Simulation summary

| crystal | space group | method | result |
|---|---|---|---|
| hexagonal NiY2Si3 | P6/mmm | DFT-r2SCAN | states at the Fermi level 0.37 per eV per atom |
| tetragonal Pd6ZrMg | P4/mmm | DFT-r2SCAN | colour CIELAB (L*) 83; colour CIELAB (a*) -3; colour CIELAB (b*) 3; colour CIELAB (C*) 4 |
| monoclinic ZrAg3Cl7 | Cm | r²SCAN+rVV10 shifted to the HSE06 gap | onset of direct absorption at 1 per μm 3.74 eV; computed onset above band gap 0.24 eV; onset of direct absorption at 10 per μm 4.12 eV; direct absorption at 589 nm 0.00 per μm; efficiency of an ideal solar cell 0.5 μm thick by direct absorption 0.8 % |
| trigonal VAlGaF6 | P312 | r²SCAN+U | mean Bader basin volume (Ga) 23.8 Å³; mean Bader basin volume (Al) 3.0 Å³; mean Bader basin volume (V) 11.1 Å³; mean Bader basin volume (F) 15.3 Å³ |
| monoclinic scandium dioxide | C2/m | r²SCAN+SOC | valence spin splitting 0.00 meV; valence spin splitting coefficient α 0.00 eV Å; conduction spin splitting 0.00 meV; conduction spin splitting coefficient α 0.00 eV Å |
| Ti2PdGe2 | P4/mbm | DFT-r2SCAN | volume 15.7 Å³ per atom |
| La3Pt4Al7 | C2/m | DFT-r2SCAN | width of hyperbolic range 0.00 eV; mean interband ε2 from 800 to 2500 nm 47 |
| Sc4Cu3In | R-3m | DFT-r2SCAN | states at the Fermi level 0.72 per eV per atom |
| monoclinic Sc2Eu3Sb3O14 | Cm | DFT-r2SCAN | formation energy -2.73 eV per atom |
| monoclinic MnTl3Sb2Se6 | C2/m | r²SCAN+rVV10 | magnetic moment 0.34 μB per atom |
| triclinic ZnAu4Ag5 | P-1 | DFT-r2SCAN | plasma frequency 7.55 eV; rms Fermi velocity 11.9 ×10⁵ m/s; resistivity times mean free path 10.6 ×10⁻¹⁶ Ω m²; lowest plasma frequency 6.95 eV; highest plasma frequency 7.97 eV; resistivity times mean free path along best axis 9.66 ×10⁻¹⁶ Ω m² |
| monoclinic Mo2Ti4C3P3 | C2/c | DFT-r2SCAN | electrons per atom (filled shells, Ti 3d) 2.9; band centre from the Fermi level (filled shells, Ti 3d) -3.15 eV; electrons per atom (filled shells, Mo 4d) 5.1; band centre from the Fermi level (filled shells, Mo 4d) -3.77 eV; electrons per atom (filled shells, C 2p) 3.3; band centre from the Fermi level (filled shells, C 2p) -4.25 eV |
| tetragonal Ga2Ir4NiFe | P4/mmm | DFT-r2SCAN | unscreened plasma energy of free electrons 4.51 eV; least unscreened plasma energy over polarisations 4.33 eV; lowest plasmon 20.46 eV; sunlight absorbed by an opaque piece 45 %; daylight through a 10 nm film 16 %; width of hyperbolic range 0.00 eV |
| trigonal Bi2Na2KCs3 | P3m1 | r²SCAN+rVV10 | volume 44.8 Å³ per atom |
| Zr2TaFe | P4mm | DFT-r2SCAN | interband ε2 (0.5 eV) 93; interband ε2 (0.75 eV) 67; interband ε2 (1 eV) 56; interband ε2 (1.25 eV) 46; interband ε2 (1.5 eV) 37; interband ε2 (2 eV) 25 |
| hexagonal ZrHf3 | P6_3/mmc | DFT-r2SCAN | nearest neighbours (Hf–Hf) 3.14 Å; nearest neighbours (Hf–Zr) 3.15 Å |
| eta carbide (Fe2C) | - | DFT-r2SCAN | wavelength (dip in reflectance) 440 nm; reflectance (dip in reflectance) 48 % |
| hexagonal Zr6MgTe2 | P-62m | DFT-r2SCAN | shear modulus 44.5 GPa; Young's modulus 117 GPa; Poisson ratio 0.31; density 6.75 g/cm³; hydrostatic bulk modulus 103 GPa; universal anisotropy index 0.12 |
| trigonal RhNiF6 | P312 | r²SCAN+U | bulk over shear modulus 2.02; longitudinal sound speed 5.24 km/s; transverse sound speed 2.86 km/s; mean sound speed 3.19 km/s; Debye temperature 421 K; minimum lattice thermal conductivity 1.2 W/(m K) |
| tetragonal AuRuHf2 | P4/mmm | DFT-r2SCAN | states at Fermi level with spin-orbit coupling 0.59 per eV per atom |
| monoclinic Ir3Ca2Si5 | C2/c | DFT-r2SCAN | unscreened plasma energy of free electrons 2.28 eV; least unscreened plasma energy over polarisations 1.78 eV; lowest plasmon 18.78 eV; sunlight absorbed by an opaque piece 51 %; daylight through a 10 nm film 34 %; width of hyperbolic range 0.00 eV |
| Ba2CaS2I2 | I4/mmm | DFT-HSE06 | computed least direct gap 3.84 eV; computed band gap with spin-orbit coupling 3.75 eV; computed least direct gap with spin-orbit coupling 3.79 eV |
| layered perovskite SRO214 | - | DFT-r2SCAN | mean Bader charge (Sr) 1.60 e; mean Bader charge (Ru) 1.82 e; mean Bader charge (O) -1.25 e |
| monoclinic NbCa2N3 | C2/c | DFT-r2SCAN | elastic constant (C44) 92.2 GPa; elastic constant (C55) 115 GPa; elastic constant (C66) 91.6 GPa; elastic constant (C15) 7.0 GPa; elastic constant (C25) 6.0 GPa; elastic constant (C35) -15.7 GPa |
| monoclinic TaY5N6 | C2/m | DFT-r2SCAN | interband ε2 (0.5 eV) 27; interband ε2 (0.75 eV) 9.0; interband ε2 (1 eV) 3.7; interband ε2 (1.25 eV) 2.0; interband ε2 (1.5 eV) 1.3; interband ε2 (2 eV) 0.81 |
| AuIBr3 | P1 | r²SCAN+rVV10 | states at Fermi level with spin-orbit coupling 0.12 per eV per atom |
| Mg5Bi | R32 | DFT-r2SCAN | plasma frequency 5.85 eV; rms Fermi velocity 7.91 ×10⁵ m/s; resistivity times mean free path 12.4 ×10⁻¹⁶ Ω m²; lowest plasma frequency 5.67 eV; highest plasma frequency 6.19 eV; resistivity times mean free path along best axis 11.6 ×10⁻¹⁶ Ω m² |
| monoclinic CrCoLiO4 | C2/c | r²SCAN+U | volume 9.6 Å³ per atom |
| CaPt2Al2 | I4/mmm | DFT-r2SCAN | states at Fermi level with spin-orbit coupling 0.39 per eV per atom; cohesive energy with spin-orbit coupling 5.00 eV/atom |
| hexagonal GaAg2Ba | P6_3/mmc | DFT-r2SCAN | reflectance (450 nm) 45 %; reflectance (550 nm) 69 %; reflectance (633 nm) 62 %; reflectance (650 nm) 62 % |
| orthorhombic Au6Cu5Fe | Immm | DFT-r2SCAN | states at Fermi level with spin-orbit coupling 0.33 per eV per atom |
| tetragonal GaPt2Mg | I4/mmm | DFT-r2SCAN | unscreened plasma energy of free electrons 7.01 eV; least unscreened plasma energy over polarisations 5.42 eV; lowest plasmon 17.51 eV; plasmonic quality −ε1/ε2 at 633 nm 0.45; sunlight absorbed by an opaque piece 36 %; daylight through a 10 nm film 37 % |